Compound; Symmetry; System; Method; Calculated VBM–CBM gap [eV]
Cd4MgS4Se; R3m; +2.4% biaxial strain in the (11-20) plane, other dimensions held; r2SCAN+D3(BJ); 1.2